| Formula | Space group | Theory | Bulk modulus [GPa] |
|---|---|---|---|
| Nb3Al3Si2C4 | P-3m1, #164 | DFT-PBEsol | 182 |
| La4BiSbO4 | Cmmm, #65 | SevenNet-l3i5 (machine-learned potential) | 60 |
| Gd3RbK2S6 | C2/m | SevenNet-l3i5 (machine-learned potential) | 42 |
| TaTiW3 | I4mm, #107 | DFT-PBEsol | 242 |
| TiCu3Ga4 | P4/mmm, #123 | DFT-PBEsol | 125 |
| AuPdAgIn | Pmmm, #47 | MACE-MPA-0 (machine-learned potential) | 107 |
| BaSrIrGa | R3m, #160 | PET-MAD-S 1.6 (machine-learned potential) | 24 |
| NaCaP | F-43m, #216 | DFT-PBEsol | 40 |
| PSe2S3F | P1 | rVV10 | 16 |
| SrMg2In | F-43m, #216 | DFT (LDA) | 38 |
| ordered In0.5Ga0.375Al0.125Sb | P-4m2, #115 | PET-OMat-S (machine-learned potential) | 40 |
| Z-phase TaCrN | - | DFT (LDA) | 344 |
| CsCO3 | R-3c, #167 | SevenNet-0 (machine-learned potential) | 13 |
| ordered Ge0.4Si0.6 | Imma, #74 | PET-OMAD-S (machine-learned potential) | 79 |
| ZrTi2S5Se | Cm, #8 | rVV10 | 39 |
| CdCN2 | C2/m, #12 | DFT-PBEsol | 98 |